Calculated properties

formula & space group & case & functional & remark & result & measured \\
\hline
La2Pd2GeAs & P-6m2 & at 4 GPa & r²SCAN & - & relative volume variation -3.965 % & - \\
tetragonal TiNiPd$_{2}$ & P4/mmm & - & EAM (force field) & - & cell volume per atom 14.8 Å³/atom & - \\
B2 RhAl & Pm-3m & - & r²SCAN & - & theoretical density 8.169 g/cm3; average distance from each atom to its closest neighbor 2.579 Å; cell parameter a 2.978 Å; average distance from the Rh site to its 4 nearest neighbors 2.579 Å & density = 8.1 g/cm³ (X-ray), a = 2.98 Å (CsCl type) \\
Na2LaTlI6 & R3 & - & r²SCAN & without LO-TO splitting & highest-frequency Γ mode without LO–TO splitting 145 cm⁻¹ & - \\